Task: estimate the DFT (PBEsol) result for Ga2PSb (R3m, No. 160).
Answer: formation enthalpy -0.18 eV per atom

Task: estimate the PET-OMat-S (machine-learned potential) result for NiGeSTe (R3m, No. 160).
Answer: formation enthalpy -0.07 eV per atom

Q: What does DFT (PBE) give for HfMoO5 (C2, No. 5) (remark: doubtful: it includes the strain energy of another functional's geometry)?
A: The formation enthalpy is -2.49 eV per atom.

Q: What does PW91 give for LaYSc2O6 (P4/mmm, No. 123) (remark: doubtful: it includes the strain energy of another functional's geometry)?
A: The formation enthalpy is -3.25 eV per atom.

Q: What does DFT (PBE) give for IrCu2Ni (P3m1, No. 156)?
A: The formation enthalpy is 0.08 eV per atom.

Task: estimate the DFT (PBEsol) result for GeTiO4 (Pmn21).
Answer: formation enthalpy -2.47 eV per atom

Task: estimate the DFT-LDA result for Na2Cl3 (R-3c, No. 167).
Answer: formation enthalpy -1.39 eV per atom

Task: estimate the PET-OMat-S (machine-learned potential) result for SnSi3CGe3 (Amm2, No. 38).
Answer: formation enthalpy 0.41 eV per atom